In4HgTe3 (P2/c), bismuth at the tellurium position (Bi_Te) (site 2 of 3), 1 in 12 by r2SCAN → substitution energy 0.9 eV